Computed values

monoclinic Al<sub>2</sub>InYO<sub>6</sub> (space group Cm, monoclinic) / LDA (remark: doubtful: it includes the strain energy of another functional's geometry) / formation energy per atom: -3.05 eV per atom
Ag2In4BiSbS4 (space group C222) / LDA / formation energy per atom: -0.29 eV per atom